Relaxed structures from a DFT study of interstitial O near the interface of SiO2 on the polar faces of 4H-SiC

They can include metastable forms and reference structures, such as a clean host or a free molecule. Learned potentials proposed many of the starting structures, and made any amorphous part.

A periodic cell (C91H8O64Si120, charge -1, net moment 1 μB), relaxed in r2SCAN:
283
Lattice="11.0972 0 0 -0.4268 11.089 0 -0.8096 0.6209 25.9901" pbc="T T T"
C 4.055 4.633 0.496
C 4.924 1.632 0.647
C 3.166 7.621 0.624
C 7.954 1.035 0.734
C 0.965 5.294 0.723
C 6.154 6.86 0.694
C 8.273 9.021 0.701
C 10.847 0.106 0.759
C 1.881 2.378 0.753
C 10.007 3.044 0.781
C 7.028 3.885 0.771
C 9.178 6.06 0.81
C 0.179 8.284 0.796
C 5.298 9.813 0.775
C 2.313 10.555 0.752
Si 3.62 2.897 1.228
Si 2.749 5.849 1.163
Si 6.59 2.171 1.343
Si 5.733 5.127 1.285
Si 7.849 7.316 1.346
Si 4.872 8.082 1.325
Si 1.892 8.814 1.336
Si 7.029 10.316 1.263
Si 1.455 0.657 1.372
Si 0.6 3.573 1.378
Si 8.733 4.311 1.385
Si -0.23 6.58 1.427
Si 9.979 9.495 1.372
Si 4.028 11.039 1.356
Si 9.629 1.359 1.49
C 2.748 5.841 3.118
C 6.591 2.149 3.23
C 3.617 2.898 3.156
C 5.726 5.11 3.186
C 7.873 7.317 3.228
C 4.876 8.071 3.209
C 1.902 8.804 3.225
C 7.031 10.31 3.184
C 4.032 11.034 3.235
C 1.466 0.667 3.252
C 9.599 1.385 3.324
C 0.616 3.606 3.256
C 8.733 4.353 3.256
C -0.224 6.57 3.28
C 9.998 9.519 3.252
Si 5.307 3.386 3.837
Si 2.338 4.124 3.816
Si 7.436 5.593 3.848
Si 4.447 6.34 3.817
Si 1.495 7.071 3.845
Si 6.59 8.57 3.83
Si 6.169 0.427 3.856
Si 3.183 1.178 3.851
Si 0.208 1.893 3.915
Si 8.296 2.63 3.885
Si 10.443 4.842 3.885
Si 9.58 7.803 3.882
Si 3.604 9.306 3.859
Si 0.617 10.025 3.875
Si 8.723 10.749 3.893
C 6.17 0.418 5.748
C 5.313 3.382 5.736
C 2.344 4.127 5.726
C 7.442 5.598 5.738
C 4.454 6.345 5.719
C 1.494 7.075 5.739
C 6.591 8.567 5.728
C 3.184 1.175 5.753
C 0.201 1.899 5.788
C 8.296 2.632 5.764
C 10.443 4.851 5.762
C 9.586 7.809 5.762
C 3.607 9.305 5.753
C 0.622 10.032 5.767
C 8.724 10.756 5.772
Si 1.482 0.671 6.401
Si 9.579 1.397 6.384
Si 6.585 2.139 6.375
Si 3.613 2.895 6.385
Si 0.641 3.631 6.378
Si 8.728 4.363 6.368
Si 5.73 5.112 6.356
Si 2.764 5.846 6.377
Si -0.215 6.581 6.367
Si 7.866 7.331 6.359
Si 4.886 8.069 6.368
Si 1.908 8.801 6.387
Si 10.011 9.534 6.396
Si 7.016 10.279 6.394
Si 4.037 11.028 6.388
C 8.732 4.364 8.24
C 5.729 5.116 8.235
C -0.21 6.589 8.238
C 7.868 7.341 8.231
C 1.481 0.677 8.287
C 9.58 1.397 8.254
C 6.581 2.131 8.256
C 3.616 2.891 8.281
C 0.648 3.636 8.252
C 2.763 5.848 8.269
C 4.891 8.071 8.26
C 1.909 8.805 8.274
C 10.013 9.544 8.276
C 7.017 10.284 8.284
C 4.036 11.027 8.282
Si 10.042 3.116 8.848
Si 6.994 3.864 8.838
Si 9.166 6.121 8.826
Si 7.876 0.923 8.914
Si 4.883 1.656 8.947
Si 1.913 2.408 8.927
Si 4.036 4.616 8.92
Si 1.058 5.358 8.908
Si 6.172 6.835 8.884
Si 3.192 7.572 8.915
Si 0.197 8.309 8.901
Si 8.303 9.054 8.911
Si 5.31 9.793 8.926
Si 2.334 10.532 8.92
Si -0.659 11.272 8.911
C 10.055 3.109 10.703
C 6.986 3.854 10.683
C 9.168 6.128 10.669
C 7.876 0.931 10.82
C 1.91 2.421 10.827
C 4.041 4.62 10.822
C 1.059 5.363 10.809
C 6.181 6.832 10.768
C 3.2 7.578 10.81
C 0.191 8.307 10.782
C 8.306 9.058 10.807
C 5.312 9.797 10.827
C 2.328 10.537 10.805
C -0.663 11.286 10.801
C 4.879 1.656 10.875
Si 8.732 4.366 11.105
Si 1.475 0.691 11.428
Si 9.59 1.439 11.44
Si 0.611 3.646 11.449
Si 5.775 5.101 11.397
Si -0.253 6.574 11.404
Si 7.891 7.307 11.396
Si 4.92 8.06 11.449
Si 1.893 8.807 11.413
Si 10.028 9.558 11.426
Si 6.607 2.172 11.461
Si 3.602 2.915 11.512
Si 2.771 5.861 11.469
Si 7.024 10.29 11.453
Si 4.016 11.004 11.511
C 8.738 4.352 12.826
C 1.472 0.703 13.287
C 5.819 5.086 13.268
C -0.279 6.549 13.294
C 7.917 7.282 13.286
C 4.965 8.045 13.347
C 1.87 8.805 13.257
C 10.046 9.582 13.307
C 7.027 10.291 13.336
C 9.543 1.462 13.4
C 6.618 2.181 13.383
C 0.572 3.664 13.371
C 2.792 5.882 13.37
C 4.001 10.977 13.448
C 3.583 2.942 13.46
Si 10.199 4.812 13.849
Si 7.635 5.451 13.806
Si 8.351 2.901 13.894
Si 1.429 7.097 13.93
Si 9.612 7.828 13.866
Si 0.672 10.074 13.944
Si 6.163 0.433 13.992
Si 3.139 1.193 14.012
Si 0.216 1.929 13.984
Si 5.348 3.424 13.972
Si 4.566 6.32 13.956
Si 6.674 8.533 13.963
Si 3.565 9.128 14.009
Si 8.739 10.789 13.958
Si 2.245 4.225 14.062
C 8.718 4.422 15.15
H 1.185 7.139 15.364
O 3.339 8.363 15.426
O 9.539 7.952 15.495
O 6.094 0.455 15.6
O 2.889 1.218 15.637
O 0.052 1.822 15.576
O 5.512 3.596 15.6
O 4.897 6.136 15.556
O 6.993 8.57 15.595
O 0.917 10.177 15.568
O 8.736 10.523 15.584
O 1.993 4.51 15.664
H 8.706 4.453 16.236
Si 8.486 9.012 16.156
Si 5.195 4.885 16.542
Si 1.965 11.031 16.538
O 3.259 10.149 16.885
Si 2.404 5.21 17.105
O 2.462 6.791 17.095
Si 3.054 8.413 17.131
Si 6.245 0.731 17.175
H 10.507 1.566 17.181
O 7.501 1.747 17.319
O 3.873 4.573 17.408
O 6.295 5.188 17.683
O 8.76 8.947 17.721
O 4.945 1.507 17.772
O 4.524 8.145 17.815
O 6.113 10.391 17.888
O 10.059 1.446 18.039
O 1.308 11.337 17.989
O 1.501 4.603 18.32
Si 8.658 2.116 18.387
O 1.895 8.778 18.352
O 8.779 3.746 18.512
Si 5.563 9.041 18.627
O 8.955 6.467 18.701
Si 8.378 7.967 18.949
O 6.77 8.028 19.023
Si 1.456 10.136 19.112
Si 4.541 2.199 19.18
O 2.982 2.601 19.27
Si 5.888 5.001 19.281
O 5.459 3.465 19.522
Si 8.72 5.052 19.471
Si 1.88 3.715 19.624
H 4.863 5.934 19.734
O 8.144 1.472 19.796
O -0.003 10.043 19.793
O 4.91 9.538 20.012
O 7.251 5.186 20.141
O 0.534 3.004 20.191
O 4.878 1.108 20.315
O 8.995 8.556 20.314
O 2.485 10.479 20.355
O 9.807 4.866 20.65
Si 4.051 10.689 20.716
O 2.43 4.662 20.866
Si 10.004 9.674 20.894
Si 8.642 1.186 21.294
Si -0.506 3.599 21.286
O 9.145 10.952 21.392
O 9.545 2.466 21.739
O 1.042 6.714 21.763
O 7.324 1.006 22.243
Si 1.649 5.256 22.155
O -0.325 9.016 22.167
O 4.557 10.628 22.263
O 0.415 4.222 22.496
Si 0.17 7.624 22.775
Si 5.624 11.529 23.083
O 9.953 6.756 23.203
O 2.533 5.519 23.496
O 5.201 1.556 23.856
O 8.808 4.446 24.103
O 1.123 7.9 24.069
O 4.101 3.699 24.225
O 9.756 2.023 24.321
O 5.081 5.986 24.31
O 3.925 8.172 24.27
O 6.669 8.251 24.277
O 2.379 10.108 24.331
O 8.718 10.357 24.343
O 6.181 10.675 24.331
O -0.004 11.235 24.331
O 2.606 1.586 24.372
Si 9.578 5.854 24.473
Si 3.672 5.179 24.593
Si 4.06 2.205 24.754
Si 5.315 7.511 24.814
Si 2.429 8.552 24.762
Si 7.317 9.668 24.838
Si 1.494 11.314 24.898
Si 9.63 11.617 24.883
Si 8.787 3.11 25.044
O 7.433 2.139 25.328
O -0.105 5.642 25.288
O 8.542 6.755 25.352
H 0.989 3.012 25.648
H 6.25 4.492 25.667
H -0.65 8.86 25.691
H 4.457 10.446 25.673

A periodic cell (C91H8O64Si120), relaxed in r2SCAN:
283
Lattice="11.0972 0 0 -0.4268 11.089 0 -0.8096 0.6209 25.9901" pbc="T T T"
C 4.053 4.64 0.501
C 4.921 1.64 0.641
C 3.163 7.63 0.621
C 7.953 1.045 0.727
C 0.962 5.307 0.721
C 6.149 6.867 0.693
C 8.265 9.033 0.689
C 2.308 10.564 0.749
C 10.842 0.115 0.757
C 1.877 2.387 0.751
C 10.004 3.057 0.78
C 7.024 3.894 0.77
C 9.172 6.071 0.813
C 0.173 8.293 0.794
C 5.295 9.821 0.775
Si 3.616 2.903 1.228
Si 2.745 5.858 1.163
Si 6.587 2.179 1.338
Si 5.73 5.134 1.287
Si 7.844 7.327 1.344
Si 4.869 8.09 1.325
Si 1.886 8.822 1.334
Si 7.024 10.326 1.263
Si 1.451 0.665 1.371
Si 0.597 3.584 1.375
Si 8.728 4.322 1.386
Si -0.235 6.59 1.428
Si 9.973 9.503 1.367
Si 4.024 11.047 1.353
Si 9.624 1.369 1.487
C 2.742 5.848 3.118
C 6.586 2.155 3.227
C 3.611 2.903 3.156
C 5.721 5.116 3.188
C 7.867 7.324 3.227
C 4.87 8.076 3.209
C 1.896 8.809 3.224
C 7.026 10.316 3.184
C 4.026 11.04 3.233
C 1.46 0.672 3.252
C 9.594 1.392 3.323
C 0.611 3.613 3.255
C 8.727 4.36 3.258
C -0.23 6.576 3.282
C 9.991 9.525 3.25
Si 3.176 1.182 3.849
Si 5.302 3.391 3.834
Si 2.332 4.13 3.814
Si 7.43 5.599 3.848
Si 4.44 6.345 3.816
Si 1.489 7.076 3.844
Si 6.583 8.575 3.83
Si 6.163 0.433 3.852
Si 0.202 1.9 3.913
Si 8.29 2.636 3.883
Si 10.438 4.848 3.885
Si 9.574 7.808 3.881
Si 3.598 9.311 3.857
Si 0.61 10.03 3.872
Si 8.718 10.755 3.891
C 6.162 0.421 5.747
C 5.306 3.385 5.736
C 2.336 4.13 5.727
C 7.435 5.6 5.74
C 4.446 6.348 5.721
C 1.486 7.078 5.741
C 6.582 8.57 5.73
C 3.176 1.177 5.753
C 0.194 1.902 5.788
C 8.29 2.635 5.764
C 10.436 4.854 5.764
C 9.578 7.812 5.765
C 3.599 9.308 5.753
C 0.614 10.034 5.768
C 8.717 10.759 5.773
Si 1.474 0.673 6.399
Si 9.572 1.4 6.381
Si 6.578 2.142 6.372
Si 3.605 2.897 6.38
Si 0.633 3.633 6.377
Si 8.721 4.366 6.367
Si 5.722 5.116 6.354
Si 2.755 5.849 6.377
Si -0.223 6.583 6.368
Si 7.858 7.332 6.358
Si 4.876 8.071 6.365
Si 1.9 8.802 6.385
Si 10.003 9.536 6.395
Si 7.008 10.282 6.39
Si 4.029 11.03 6.384
C 8.726 4.364 8.243
C 5.719 5.119 8.237
C -0.218 6.589 8.245
C 7.856 7.339 8.235
C 1.472 0.675 8.289
C 9.571 1.397 8.254
C 6.575 2.134 8.255
C 3.606 2.892 8.28
C 0.637 3.634 8.257
C 2.752 5.848 8.277
C 4.879 8.07 8.262
C 1.9 8.803 8.277
C 10.005 9.541 8.281
C 7.008 10.286 8.282
C 4.028 11.026 8.282
Si 6.987 3.868 8.83
Si 9.157 6.121 8.825
Si 7.869 0.923 8.911
Si 4.875 1.657 8.933
Si 1.903 2.407 8.923
Si 10.033 3.112 8.85
Si 4.027 4.615 8.915
Si 1.047 5.352 8.911
Si 6.157 6.838 8.885
Si 3.181 7.571 8.916
Si 0.192 8.308 8.904
Si 8.29 9.053 8.903
Si 5.302 9.79 8.919
Si 2.325 10.528 8.915
Si -0.671 11.272 8.909
C 10.044 3.1 10.713
C 6.98 3.863 10.679
C 9.158 6.127 10.673
C 7.872 0.929 10.822
C 1.9 2.414 10.83
C 4.031 4.615 10.824
C 1.045 5.348 10.824
C 6.16 6.838 10.782
C 3.185 7.572 10.824
C 0.189 8.303 10.798
C 8.289 9.054 10.8
C 5.304 9.788 10.825
C 2.32 10.529 10.805
C -0.675 11.28 10.803
C 4.873 1.656 10.861
Si 8.727 4.363 11.104
Si 1.465 0.68 11.414
Si 6.601 2.18 11.432
Si 5.765 5.103 11.389
Si -0.264 6.568 11.404
Si 7.876 7.306 11.388
Si 1.893 8.805 11.43
Si 10.007 9.549 11.407
Si 7.013 10.288 11.444
Si 9.579 1.429 11.459
Si 3.594 2.906 11.498
Si 0.596 3.626 11.46
Si 2.758 5.848 11.463
Si 4.894 8.063 11.466
Si 4.015 11.001 11.477
C 8.735 4.349 12.828
C 1.47 0.68 13.272
C 6.615 2.203 13.345
C 5.809 5.093 13.27
C -0.292 6.54 13.306
C 7.894 7.278 13.281
C 1.879 8.801 13.31
C 10.009 9.564 13.28
C 7.009 10.291 13.34
C 9.575 1.453 13.447
C 0.557 3.628 13.415
C 2.777 5.861 13.375
C 4.912 8.053 13.407
C 4.016 10.982 13.402
C 3.576 2.923 13.462
Si 7.629 5.447 13.803
Si 6.163 0.467 13.929
Si 8.348 2.888 13.879
Si 5.341 3.425 13.949
Si 10.189 4.799 13.86
Si 4.551 6.3 13.943
Si 1.413 7.077 13.909
Si 9.586 7.819 13.86
Si 0.613 10.047 13.897
Si 3.159 1.148 13.962
Si 0.22 1.876 14.004
Si 2.239 4.194 14.05
Si 6.65 8.528 13.959
Si 8.718 10.776 13.958
Si 3.562 9.212 14.053
C 8.706 4.413 15.155
H 1.242 7.154 15.353
O 6.05 0.64 15.535
O 9.514 7.941 15.491
O 0.672 10.21 15.544
O 2.964 1.016 15.596
O 5.507 3.631 15.586
O 4.797 6.152 15.576
O 6.959 8.537 15.588
O 8.708 10.496 15.59
O 0.432 1.657 15.665
O 1.984 4.458 15.67
O 3.379 8.909 15.679
Si 1.537 0.543 16.23
H 8.685 4.451 16.241
Si 8.443 8.983 16.153
Si 5.166 4.894 16.552
Si 6.002 1.14 17.044
H 10.346 1.671 17.064
Si 2.363 5.121 17.109
O 2.392 6.734 17.083
Si 3.086 8.206 17.131
O 7.382 1.89 17.356
O 3.851 4.594 17.442
O 4.756 1.987 17.618
O 6.26 5.189 17.702
O 8.698 8.86 17.721
O 1.241 11.498 17.829
O 9.941 1.42 17.907
O 4.509 8.031 17.884
O 6.398 9.984 17.941
O 5.222 10.861 17.894
O 2.081 9.082 18.045
O 1.457 4.567 18.332
Si 8.596 2.131 18.397
O 8.82 3.736 18.557
O 9.047 6.412 18.722
Si 5.613 8.782 18.775
Si 1.495 10.305 18.928
Si 8.427 7.885 18.973
Si 4.477 2.337 19.181
O 6.813 7.777 19.161
Si 5.88 5.077 19.321
O 2.901 2.584 19.381
Si 8.743 5.031 19.522
O 5.336 3.598 19.654
Si 1.813 3.72 19.683
O 0.082 10.017 19.652
O 8.143 1.445 19.787
H 4.896 6.059 19.757
O 4.991 1.123 20.105
O 4.932 9.437 20.072
O 2.559 10.608 20.126
O 0.466 3.005 20.224
O 7.264 5.181 20.151
O 9.072 8.562 20.275
Si 4.118 10.739 20.588
O 9.786 4.87 20.736
Si -1 9.69 20.808
O 2.379 4.684 20.884
Si 8.658 1.156 21.284
O 9.238 10.973 21.293
Si -0.539 3.594 21.36
O 9.505 2.455 21.765
O 1.016 6.706 21.77
O -0.232 9.049 22.083
O 7.344 0.94 22.219
Si 1.623 5.263 22.2
O 4.509 10.751 22.163
O 0.408 4.208 22.549
Si 0.174 7.658 22.77
Si 5.607 11.541 23.058
O 9.94 6.824 23.213
O 2.523 5.54 23.516
O 5.216 1.582 23.846
O 8.826 4.467 24.093
O 1.127 7.931 24.057
O 4.084 3.708 24.215
O 9.777 2.048 24.326
O 5.075 5.992 24.31
O 3.929 8.185 24.262
O 6.673 8.246 24.273
O 2.387 10.123 24.329
O 8.687 10.397 24.323
O 6.129 10.639 24.282
O -0.011 11.233 24.329
O 2.608 1.589 24.361
Si 9.575 5.887 24.471
Si 3.67 5.186 24.607
Si 4.059 2.213 24.748
Si 5.315 7.517 24.815
Si 2.436 8.568 24.763
Si 7.299 9.679 24.824
Si 1.49 11.322 24.896
Si 9.625 11.634 24.884
Si 8.795 3.131 25.042
O 7.447 2.14 25.318
O -0.106 5.673 25.28
O 8.53 6.764 25.355
H 0.986 3.019 25.646
H 6.249 4.504 25.665
H -0.655 8.866 25.689
H 4.454 10.453 25.672

A periodic cell (C91H8O64Si120, charge -2), relaxed in r2SCAN:
283
Lattice="11.0972 0 0 -0.4268 11.089 0 -0.8096 0.6209 25.9901" pbc="T T T"
C 4.057 4.635 0.499
C 4.93 1.634 0.646
C 3.167 7.623 0.619
C 7.961 1.041 0.731
C 0.969 5.299 0.722
C 6.155 6.862 0.693
C 8.274 9.026 0.693
C 10.85 0.111 0.756
C 1.884 2.381 0.754
C 10.013 3.05 0.782
C 7.031 3.888 0.771
C 9.183 6.066 0.804
C 0.181 8.288 0.795
C 5.301 9.815 0.775
C 2.317 10.56 0.752
Si 3.625 2.898 1.226
Si 2.752 5.853 1.162
Si 6.593 2.173 1.341
Si 5.734 5.129 1.283
Si 7.851 7.321 1.34
Si 4.873 8.083 1.321
Si 1.895 8.817 1.332
Si 7.032 10.319 1.258
Si 1.458 0.659 1.37
Si 0.604 3.578 1.377
Si 8.737 4.316 1.38
Si -0.227 6.584 1.426
Si 9.98 9.499 1.366
Si 4.032 11.042 1.354
Si 9.633 1.363 1.487
C 2.749 5.842 3.12
C 6.593 2.15 3.229
C 3.618 2.897 3.157
C 5.727 5.11 3.187
C 7.874 7.317 3.225
C 4.876 8.071 3.208
C 1.904 8.804 3.224
C 7.033 10.311 3.183
C 4.034 11.034 3.235
C 1.467 0.667 3.253
C 9.601 1.386 3.324
C 0.618 3.607 3.257
C 8.734 4.355 3.254
C -0.222 6.57 3.281
C 9.999 9.519 3.251
Si 5.308 3.386 3.838
Si 2.34 4.125 3.818
Si 7.436 5.593 3.848
Si 4.447 6.34 3.819
Si 1.496 7.071 3.847
Si 6.59 8.57 3.83
Si 6.17 0.427 3.856
Si 3.184 1.177 3.852
Si 0.209 1.894 3.916
Si 8.297 2.631 3.885
Si 10.444 4.843 3.886
Si 9.581 7.803 3.882
Si 3.605 9.305 3.86
Si 0.618 10.025 3.875
Si 8.725 10.749 3.893
C 6.169 0.416 5.748
C 5.312 3.38 5.738
C 2.342 4.124 5.73
C 7.441 5.594 5.739
C 4.453 6.342 5.723
C 1.492 7.072 5.742
C 6.589 8.564 5.729
C 3.183 1.172 5.754
C 0.2 1.896 5.79
C 8.296 2.631 5.764
C 10.442 4.848 5.764
C 9.584 7.806 5.764
C 3.607 9.303 5.754
C 0.621 10.028 5.768
C 8.723 10.753 5.773
Si 1.481 0.668 6.405
Si 9.578 1.395 6.387
Si 6.584 2.136 6.379
Si 3.612 2.892 6.389
Si 0.639 3.628 6.384
Si 8.727 4.36 6.373
Si 5.728 5.11 6.363
Si 2.761 5.843 6.385
Si -0.217 6.577 6.373
Si 7.864 7.326 6.364
Si 4.883 8.066 6.373
Si 1.907 8.797 6.391
Si 10.009 9.53 6.399
Si 7.014 10.277 6.396
Si 4.036 11.025 6.392
C 8.73 4.358 8.245
C 5.725 5.112 8.242
C -0.213 6.581 8.245
C 7.861 7.332 8.235
C 1.479 0.671 8.289
C 9.576 1.393 8.255
C 6.58 2.127 8.257
C 3.613 2.887 8.283
C 0.644 3.63 8.257
C 2.758 5.843 8.278
C 4.886 8.065 8.263
C 1.907 8.797 8.276
C 10.01 9.536 8.278
C 7.013 10.28 8.283
C 4.034 11.022 8.284
Si 6.992 3.858 8.845
Si 9.162 6.115 8.835
Si 7.873 0.919 8.923
Si 4.881 1.653 8.95
Si 1.909 2.403 8.934
Si 10.039 3.108 8.859
Si 4.032 4.609 8.929
Si 1.054 5.348 8.923
Si 6.163 6.832 8.898
Si 3.188 7.566 8.928
Si 0.198 8.301 8.909
Si 8.295 9.046 8.91
Si 5.307 9.785 8.932
Si 2.332 10.523 8.924
Si -0.665 11.267 8.914
C 10.051 3.096 10.714
C 6.984 3.848 10.689
C 9.162 6.12 10.677
C 7.877 0.923 10.825
C 1.907 2.412 10.83
C 4.035 4.611 10.828
C 1.053 5.344 10.827
C 6.164 6.831 10.786
C 3.193 7.568 10.825
C 0.193 8.296 10.79
C 8.293 9.046 10.796
C 5.306 9.785 10.828
C 2.326 10.524 10.802
C -0.67 11.276 10.797
C 4.878 1.651 10.87
Si 8.731 4.355 11.116
Si 1.472 0.677 11.42
Si 5.769 5.093 11.403
Si -0.257 6.563 11.417
Si 7.879 7.299 11.403
Si 1.897 8.799 11.438
Si 10.012 9.543 11.407
Si 9.586 1.427 11.468
Si 6.603 2.163 11.467
Si 3.599 2.903 11.522
Si 0.605 3.623 11.478
Si 2.766 5.848 11.485
Si 4.899 8.062 11.49
Si 7.016 10.28 11.456
Si 4.017 10.998 11.505
C 8.738 4.339 12.837
C 1.474 0.679 13.26
C 5.814 5.078 13.268
C -0.285 6.535 13.307
C 7.898 7.271 13.29
C 1.876 8.796 13.293
C 10.013 9.559 13.263
C 7.017 10.282 13.333
C 9.583 1.453 13.431
C 6.618 2.175 13.388
C 0.564 3.625 13.421
C 2.787 5.866 13.383
C 4.92 8.058 13.415
C 4.012 10.981 13.409
C 3.579 2.923 13.47
Si 7.63 5.437 13.811
Si 8.352 2.877 13.896
Si 10.196 4.794 13.868
Si 1.422 7.085 13.941
Si 9.595 7.817 13.86
Si 0.623 10.045 13.89
Si 8.728 10.777 13.939
Si 6.156 0.425 13.989
Si 3.155 1.146 13.988
Si 0.229 1.866 14.018
Si 5.345 3.413 13.979
Si 4.566 6.306 13.961
Si 6.657 8.529 13.981
Si 2.244 4.205 14.084
Si 3.543 9.207 14.107
C 8.715 4.407 15.159
H 1.237 7.163 15.382
O 9.529 7.95 15.482
O 0.668 10.207 15.513
O 6.048 0.43 15.592
O 2.929 1.046 15.601
O 5.526 3.618 15.597
O 4.897 6.151 15.557
O 6.995 8.574 15.601
O 8.738 10.525 15.563
O 0.415 1.637 15.656
O 1.981 4.491 15.678
O 3.312 8.899 15.664
H 8.693 4.446 16.245
Si 8.49 9.019 16.152
Si 1.525 0.515 16.275
Si 5.189 4.897 16.552
O 2.549 6.801 16.974
Si 2.419 5.242 17.1
Si 6.188 0.72 17.176
H 10.435 1.731 17.165
O 7.47 1.723 17.3
Si 2.982 8.502 17.337
O 3.867 4.55 17.396
O 4.936 1.592 17.719
O 6.276 5.199 17.701
O 8.77 8.976 17.705
O 1.075 11.449 17.842
O 4.5 8.031 17.897
O 3.178 10.121 17.924
O 6.048 10.382 17.882
O 10.015 1.561 18.017
O 1.511 8.605 18.192
O 1.516 4.657 18.331
Si 8.582 2.153 18.387
O 8.679 3.782 18.519
O 8.917 6.491 18.709
Si 5.5 9.035 18.656
Si 1.66 10.152 18.827
Si 8.387 8.017 18.951
O 6.784 8.078 19.023
Si 4.516 2.199 19.155
O 2.951 2.6 19.257
Si 5.842 5.015 19.297
O 5.412 3.479 19.542
Si 8.659 5.09 19.483
Si 1.873 3.731 19.618
H 4.81 5.947 19.733
O 0.135 10.14 19.686
O 8.121 1.48 19.791
O 4.979 9.511 20.107
O 0.504 3.051 20.167
O 7.197 5.22 20.168
O 4.882 1.086 20.251
O 9.089 8.617 20.262
O 2.466 10.441 20.333
O 9.756 4.882 20.654
Si 4.018 10.67 20.671
Si -0.938 9.746 20.755
O 2.433 4.644 20.884
Si 8.67 1.164 21.268
Si -0.538 3.619 21.27
O 9.233 10.985 21.322
O 9.525 2.479 21.732
O 1.054 6.712 21.753
O -0.254 9.055 22.091
O 7.356 0.959 22.235
Si 1.636 5.253 22.154
O 4.504 10.687 22.251
O 0.386 4.237 22.488
Si 0.187 7.669 22.724
Si 5.619 11.525 23.047
O 9.971 6.804 23.199
O 2.516 5.507 23.508
O 5.244 1.574 23.864
O 1.129 7.92 24.046
O 8.824 4.47 24.108
O 4.111 3.703 24.233
O 9.777 2.042 24.324
O 5.077 5.988 24.311
O 3.93 8.177 24.269
O 6.678 8.242 24.282
O 2.396 10.118 24.344
O 8.714 10.374 24.341
O 6.162 10.659 24.308
O 0.002 11.241 24.336
O 2.623 1.59 24.372
Si 9.6 5.885 24.455
Si 3.667 5.179 24.59
Si 4.082 2.203 24.745
Si 2.43 8.557 24.748
Si 5.317 7.514 24.81
Si 7.312 9.676 24.822
Si 1.503 11.321 24.893
Si 9.633 11.628 24.875
Si 8.801 3.127 25.039
O 7.453 2.143 25.328
O -0.092 5.652 25.286
O 8.565 6.775 25.35
H 0.993 3.014 25.649
H 6.25 4.495 25.666
H -0.646 8.86 25.69
H 4.462 10.449 25.672
